formula  case  method  remark  result
In2O3 (Ia-3) with Se on 6.25% of the In sites (1.9×10²¹ cm⁻³)  periodic array of neutral dopants, site beside 6 O, at the undoped r2SCAN lattice, site symmetry 1, no spin-orbit coupling  LAK on r2SCAN geometries  the same calculation in HSE06 missed its lab check; another form is close in energy, and other methods may prefer it  εF − εv 3.555 eV; upward shift of the absorption onset energy 1.665 eV; electron optical effective mass 0.527 m_0; Drude plasma frequency 2.23 eV
β-phase Ga₂O₃ (C2/m) at a doping level of 1.6×10²¹ cm⁻³ (Re substituting for 4.17% of the Ga atoms)  uncharged dopants in a regular array, each next to 6 oxygen atoms, r2SCAN lattice as before doping, mirror-only site symmetry, SOC ignored  LAK on r2SCAN geometries  the same calculation in HSE06 missed its lab check; dopant states pin the Fermi level, so the carrier count is an estimate  εF − εv 3.901 eV; upward shift of the absorption onset energy 0.654 eV
GaAlAs₂ (space group P-4m2) in which Si replaces 6.25% of the Ga atoms (6.8×10²⁰ cm⁻³)  atomically ordered alloy, neutral dopants on a regular lattice, r2SCAN cell of the dopant-free crystal, SOC off  TASK on r2SCAN geometries  the same calculation in HSE06 missed its lab check; the sampled k-points may miss some valleys  εF − εv 2.377 eV; electron optical effective mass 0.349 m_0; Drude plasma frequency 1.64 eV
BAs:Ge (F-43m, [Ge] = 2.3×10²¹ cm⁻³, 6.25% of the B sublattice)  periodic charge-neutral doping, pristine r2SCAN lattice constants, SOC not included  TASK on r2SCAN geometries  the same calculation in HSE06 missed its lab check; the Fermi level is uncertain  εF − εv 1.866 eV
cubic SrTiO3 (Pm-3m) with Y on 6.25% of the Sr sites (1.0×10²¹ cm⁻³)  periodic array of neutral dopants, at the undoped r2SCAN lattice, no spin-orbit coupling  LAK on r2SCAN geometries  the same calculation in HSE06 missed its lab check; forms that distort the whole host were lower  εF − εv 2.748 eV; electron optical effective mass 0.782 m_0; Drude plasma frequency 1.36 eV